Computed values

At the RPBE//r2SCAN+rVV10 level, a full inhibitor layer of (dimethylamino)trimethylsilane (bound by SiMe3(NMe2) → SiC5H14N* + ½ H2) on bare Ru(10-10) (0.92 nm² cell, 2.2 molecules per nm²) (remark: r2SCAN+rVV10 missed its lab check on layers' densities and losses; its electronic state is in doubt) shows an average reaction energy per molecule of 0.79 eV. According to optB88-vdW//r2SCAN+rVV10, a full inhibitor layer of CF3C2H4SH (bound by CF3C2H4SH + OH* → C3H4SF3* + H2O) on OH-terminated amorphous HfO2 (6.7 OH nm⁻²) (1.19 nm² periodic slab, molecular surface concentration 3.3 nm⁻²) (remark: r2SCAN+rVV10 missed its lab check on layers' densities and losses; one patch of a glass that a learned potential made) has an average reaction energy per molecule of -0.23 eV. According to rev-vdW-DF2//r2SCAN+rVV10, a full inhibitor layer of aniline (bound by aniline → C6H6N* + ½ H2) on (2×1) oxygen-covered Mo(110) surface (½ ML in threefold sites) (1.82 nm² periodic slab, molecular surface concentration 3.9 nm⁻²) (remark: r2SCAN+rVV10 missed its lab check on layers' densities and losses) has an average reaction energy per molecule of -1.10 eV. According to r2SCAN+rVV10, a full inhibitor layer of trimethoxy(propyl)silane (bound by Si(nPr)(OMe)3 → SiC6H15O3* + ½ H2) on bare TaN(100), cubic phase, distorted (1.54 nm² periodic slab, molecular surface concentration 1.3 nm⁻²) (remark: this method missed its lab check on layers' densities and losses; its electronic state is in doubt) has an average reaction energy per molecule of -2.99 eV. At the r2SCAN+rVV10 level, a full inhibitor layer of (tert-butyl)(dimethylamino)dimethylsilane (bound by SiMe2(tBu)(NMe2) → SiC8H20N* + ½ H2) on clean tungsten (110) surface (1.48 nm² periodic slab, molecular surface concentration 2.0 nm⁻²) (remark: this method missed its lab check on layers' densities and losses; its electronic state is in doubt) shows an average reaction energy per molecule of -1.40 eV. According to rev-vdW-DF2//r2SCAN+rVV10, a full inhibitor layer of CF3C2H4SH (bound by CF3C2H4SH → C3H4SF3* + ½ H2) on clean (100) surface of TiN (1.78 nm² periodic slab, molecular surface concentration 5.6 nm⁻²) (remark: r2SCAN+rVV10 missed its lab check on layers' densities and losses; its electronic state is in doubt; the full layer is bonded otherwise than a lone molecule) has an average reaction energy per molecule of -1.18 eV.